DFT results

At the r2SCAN level, a Ga atom (bonded to 4 O; 3.92 Å from the defect) at an O vacancy (charge 0; the missing O was bonded to 1 In, 1 Ga and 1 Zn; nearest metals In at 1.7 Å, Zn at 2.0 Å, Ga at 2.1 Å, Zn at 2.8 Å and Ga at 3.1 Å) in InGaZnO4 (amorphous, quench rate = 3 K/ps) (remark: such values missed their lab check; a learned potential made the glass; it may ionize in a larger cell) shows a ⁷¹Ga QCC (C_Q) of -17.1 MHz and an electric field gradient asymmetry parameter of 0.30.